Simulation summary

formula & symmetry & system & functional & remark & result \\
\hline
wurtzite aluminium nitride & - & vacant Al site neighboring a Sc atom occupying an Al lattice site, in its lowest form at each charge & HSE06 & not checked against measurements & (-1/-2) charge transition level above the VBM at -1.5% hydrostatic volume change 2.441 eV; (-1/-2) charge transition level above the VBM at +1.5% hydrostatic volume change 2.396 eV; Fermi level above E$_{V}$ at which the stable charge state changes between -1 and -2, with -2% biaxial strain in the (001) plane 2.693 eV; Fermi level above E$_{V}$ at which the stable charge state changes between -1 and -2, with +2% biaxial strain in the (001) plane 2.128 eV; defect level E(-1/-2) − E$_{v}$ in the most stable orientation, uniaxially stressed along [100] to -1% strain 2.462 eV; defect level E(-1/-2) − E$_{v}$ in the most stable orientation, uniaxially stressed along [100] to +1% strain 2.358 eV \\
HfZrO4 & Pc & N on O's site next to Sc on Hf's site, an ordered alloy, in its lowest form at each charge & HSE06 & the supercell may bias an open shell's anisotropy; its two charges lie on unlike sites or axes; not checked against measurements & (+1/0) charge transition level above the VBM at -1.5% hydrostatic volume change 2.065 eV; (+1/0) charge transition level above the VBM at +1.5% hydrostatic volume change 2.079 eV; Fermi level above E$_{V}$ at which the stable charge state changes between +1 and 0, with -2% biaxial strain in the (001) plane 2.045 eV; thermodynamic transition level ε(+1/0) relative to the valence band maximum, uniaxial stress along [100] giving -1% strain 2.036 eV; thermodynamic transition level ε(+1/0) relative to the valence band maximum, uniaxial stress along [100] giving +1% strain 2.100 eV \\
rhombohedral perovskite lanthanum aluminium oxide & - & vacant O site neighboring a Hf atom occupying an Al lattice site, in its lowest form at each charge & HSE06 & rough, as the host's stress is far from linear; the supercell may bias an open shell's anisotropy; not checked against measurements & (+1/0) charge transition level above the VBM at -1.5% hydrostatic volume change 5.042 eV; (+1/0) charge transition level above the VBM at +1.5% hydrostatic volume change 5.037 eV; Fermi level above E$_{V}$ at which the stable charge state changes between +1 and 0, with +2% biaxial strain in the (001) plane 4.905 eV; defect level E(+1/0) − E$_{v}$ in the most stable orientation, uniaxially stressed along [100] to -1% strain 4.938 eV; defect level E(+1/0) − E$_{v}$ in the most stable orientation, uniaxially stressed along [100] to +1% strain 5.017 eV \\
zinc-blende gallium monophosphide & F$\bar{4}$3m, no. 216 & vacant P site neighboring a Cd atom occupying a Ga lattice site, in its lowest form at each charge & HSE06 & the spin is unsure; not checked against measurements & (-1/-2) charge transition level above the VBM at -1.5% hydrostatic volume change 1.637 eV; (-1/-2) charge transition level above the VBM at +1.5% hydrostatic volume change 1.660 eV; E$_{v}$-referenced -1/-2 charge-state transition energy at -2% biaxial strain in the (001) plane, most favourable orientation 1.366 eV; defect level E(-1/-2) − E$_{v}$ in the most stable orientation, uniaxially stressed along [110] to -1% strain 1.523 eV; defect level E(-1/-2) − E$_{v}$ in the most stable orientation, uniaxially stressed along [110] to +1% strain 1.611 eV \\
monoclinic zirconium(IV) oxide & P2$_{1}$/c, no. 14 & Si atom occupying a Zr lattice site neighboring a Nb atom occupying a Zr lattice site, in its lowest form at each charge & HSE06 & the supercell may bias an open shell's anisotropy; its two charges lie on unlike sites or axes; not checked against measurements & (+1/0) charge transition level above the VBM at -1.5% hydrostatic volume change 4.167 eV; (+1/0) charge transition level above the VBM at +1.5% hydrostatic volume change 4.035 eV; Fermi level above E$_{V}$ at which the stable charge state changes between +1 and 0, with -2% biaxial strain in the (001) plane 4.176 eV; Fermi level above E$_{V}$ at which the stable charge state changes between +1 and 0, with +2% biaxial strain in the (001) plane 4.097 eV; thermodynamic transition level ε(+1/0) relative to the valence band maximum, uniaxial stress along [100] giving -1% strain 4.152 eV; thermodynamic transition level ε(+1/0) relative to the valence band maximum, uniaxial stress along [100] giving +1% strain 4.035 eV \\
zinc-blende gallium monoarsenide & - & N atom occupying an As lattice site neighboring antisite Ga on the As sublattice, in its lowest form at each charge & HSE06 & the spin is unsure & (0/-1) charge transition level above the VBM at -1.5% hydrostatic volume change 0.500 eV; (0/-1) charge transition level above the VBM at +1.5% hydrostatic volume change 0.508 eV; E$_{v}$-referenced 0/-1 charge-state transition energy at -2% biaxial strain in the (001) plane, most favourable orientation 0.424 eV; E$_{v}$-referenced 0/-1 charge-state transition energy at +2% biaxial strain in the (001) plane, most favourable orientation 0.328 eV; defect level E(0/-1) − E$_{v}$ in the most stable orientation, uniaxially stressed along [110] to -1% strain 0.436 eV; defect level E(0/-1) − E$_{v}$ in the most stable orientation, uniaxially stressed along [110] to +1% strain 0.478 eV \\
monoclinic hafnium(IV) oxide & - & Ta atom occupying a Hf lattice site neighboring an In atom occupying a Hf lattice site, in its lowest form at each charge & HSE06 & the supercell may bias an open shell's anisotropy; not checked against measurements & (+1/0) charge transition level above the VBM at -1.5% hydrostatic volume change 0.352 eV; (+1/0) charge transition level above the VBM at +1.5% hydrostatic volume change 0.391 eV; Fermi level above E$_{V}$ at which the stable charge state changes between +1 and 0, with -2% biaxial strain in the (001) plane 0.417 eV; Fermi level above E$_{V}$ at which the stable charge state changes between +1 and 0, with +2% biaxial strain in the (001) plane 0.371 eV; thermodynamic transition level ε(+1/0) relative to the valence band maximum, uniaxial stress along [100] giving -1% strain 0.376 eV; thermodynamic transition level ε(+1/0) relative to the valence band maximum, uniaxial stress along [100] giving +1% strain 0.358 eV \\
alpha-aluminum(III) oxide & R$\bar{3}$c, no. 167 & vacant O site neighboring a Zn atom occupying an Al lattice site, in its lowest form at each charge & HSE06 & the supercell may bias an open shell's anisotropy; not checked against measurements & (+1/0) charge transition level above the VBM at -1.5% hydrostatic volume change 3.730 eV; (+1/0) charge transition level above the VBM at +1.5% hydrostatic volume change 3.847 eV; Fermi level above E$_{V}$ at which the stable charge state changes between +1 and 0, with -2% biaxial strain in the (001) plane 3.604 eV; Fermi level above E$_{V}$ at which the stable charge state changes between +1 and 0, with +2% biaxial strain in the (001) plane 3.773 eV; defect level E(+1/0) − E$_{v}$ in the most stable orientation, uniaxially stressed along [100] to -1% strain 3.762 eV; defect level E(+1/0) − E$_{v}$ in the most stable orientation, uniaxially stressed along [100] to +1% strain 3.782 eV \\
monoclinic gallium sesquioxide & - & Fe atom occupying a Ga lattice site neighboring a F atom occupying an O lattice site, in its lowest form at each charge & HSE06 & the supercell may bias an open shell's anisotropy; not checked against measurements & (+1/0) charge transition level above the VBM at -1.5% hydrostatic volume change 3.053 eV; (+1/0) charge transition level above the VBM at +1.5% hydrostatic volume change 2.972 eV; Fermi level above E$_{V}$ at which the stable charge state changes between +1 and 0, with -2% biaxial strain in the (001) plane 3.117 eV; Fermi level above E$_{V}$ at which the stable charge state changes between +1 and 0, with +2% biaxial strain in the (001) plane 2.803 eV; thermodynamic transition level ε(+1/0) relative to the valence band maximum, uniaxial stress along [100] giving -1% strain 3.027 eV; thermodynamic transition level ε(+1/0) relative to the valence band maximum, uniaxial stress along [100] giving +1% strain 2.996 eV \\
4H-carborundum & - & vacant Si site neighboring a B atom occupying a Si lattice site, in its lowest form at each charge & HSE06 & the spin is unsure; the pair may not be bound; not checked against measurements & (-1/-2) charge transition level above the VBM at -1.5% hydrostatic volume change 1.751 eV; (-1/-2) charge transition level above the VBM at +1.5% hydrostatic volume change 1.781 eV; Fermi level above E$_{V}$ at which the stable charge state changes between -1 and -2, with -2% biaxial strain in the (001) plane 1.677 eV; Fermi level above E$_{V}$ at which the stable charge state changes between -1 and -2, with +2% biaxial strain in the (001) plane 1.700 eV; defect level E(-1/-2) − E$_{v}$ in the most stable orientation, uniaxially stressed along [100] to -1% strain 1.695 eV; defect level E(-1/-2) − E$_{v}$ in the most stable orientation, uniaxially stressed along [100] to +1% strain 1.744 eV \\
zircon-type ZrSiO$_{4}$ & - & interstitial H neighboring an Al atom occupying a Si lattice site, in its lowest form at each charge & HSE06 & the pair may not be bound; not checked against measurements & (0/-2) charge transition level above the VBM at -1.5% hydrostatic volume change 5.262 eV; (0/-2) charge transition level above the VBM at +1.5% hydrostatic volume change 5.189 eV; Fermi level above E$_{V}$ at which the stable charge state changes between 0 and -2, with -2% biaxial strain in the (001) plane 5.195 eV; Fermi level above E$_{V}$ at which the stable charge state changes between 0 and -2, with +2% biaxial strain in the (001) plane 5.239 eV; defect level E(0/-2) − E$_{v}$ in the most stable orientation, uniaxially stressed along [100] to -1% strain 5.230 eV; defect level E(0/-2) − E$_{v}$ in the most stable orientation, uniaxially stressed along [100] to +1% strain 5.242 eV \\
cubic Sc2O3 & Ia-3 & F on O's site next to Zr on Sc's site, in its lowest form at each charge & HSE06 & the supercell may bias an open shell's anisotropy; not checked against measurements & (0/-1) charge transition level above the VBM at -1.5% hydrostatic volume change 5.546 eV; (0/-1) charge transition level above the VBM at +1.5% hydrostatic volume change 5.457 eV; E$_{v}$-referenced 0/-1 charge-state transition energy at -2% biaxial strain in the (001) plane, most favourable orientation 5.504 eV; E$_{v}$-referenced 0/-1 charge-state transition energy at +2% biaxial strain in the (001) plane, most favourable orientation 5.352 eV; defect level E(0/-1) − E$_{v}$ in the most stable orientation, uniaxially stressed along [110] to -1% strain 5.506 eV; defect level E(0/-1) − E$_{v}$ in the most stable orientation, uniaxially stressed along [110] to +1% strain 5.468 eV \\
zinc-blende ZnS & F$\bar{4}$3m, no. 216 & Al atom occupying a Zn lattice site neighboring an Ag atom occupying a Zn lattice site, in its lowest form at each charge & HSE06 & not checked against measurements & (+1/0) charge transition level above the VBM at -1.5% hydrostatic volume change 0.235 eV; (+1/0) charge transition level above the VBM at +1.5% hydrostatic volume change 0.251 eV; E$_{v}$-referenced +1/0 charge-state transition energy at -2% biaxial strain in the (001) plane, most favourable orientation 0.230 eV; E$_{v}$-referenced +1/0 charge-state transition energy at +2% biaxial strain in the (001) plane, most favourable orientation 0.236 eV; defect level E(+1/0) − E$_{v}$ in the most stable orientation, uniaxially stressed along [110] to -1% strain 0.228 eV; defect level E(+1/0) − E$_{v}$ in the most stable orientation, uniaxially stressed along [110] to +1% strain 0.245 eV \\